First-principles data

Co1 Sc2 Si2 [No. 127], neutral V_Si defect, 30 atoms per supercell, pure elements as reference | r2SCAN+rVV10 | defect formation energy: 3.50 eV
Sc2NiPtSe7 [Imma] | PET-OMat-S (machine-learned potential) | volume: 21.7 Å³/atom
K1 Li2 Ni1 O2 [No. 139] | r2SCAN | spin polarisation near the Fermi level: -99.99 % | largest spin moment on one atom: 0.776 μB
As2 Ge1 Te4 [No. 166], 2D slab, 1 ML | HSE06 | calculated band gap: 0.77 eV
TaNbMoMn [P4mm], (110) surface, 6.6 Å film | HISS (remark: doubtful: the cells may be in different spin or electronic states, so their differences needn't come from the stated change) | density of states within about 0.2 eV of the Fermi level: 0.535 states/eV per atom
Bi1 S1 Sc2 [No. 59] | r2SCAN | volume: 22.6 Å³/atom
purple plague (AuAl2) [Fm-3m] | HSE06 | calculated band gap: 0.00 eV; vs experiment: band gap 0 eV (a metal, no gap)
(010) Au2 I4 Rb1 Tl1 surface [No. 23], 12.8 Å thin film | LDA | ionization energy: 6.02 eV
Ba2 Nb1 O6 Tb1 [No. 87] | PBEsol | energy of formation: -3.16 eV/atom
C1 Hf3 N4 Zr2 [No. 139], Bi_Zr defect, 1 in every 10 substituted | r2SCAN | substitution energy: 7.61 eV
InAl2P2As [P63mc], (10-10) surface, 3.5 Å film | MGGAC | ionization energy: 5.55 eV
(100) C5 Nb2 Ti3 surface [No. 12], 17.8 Å thin film | LDA | work function: 4.15 eV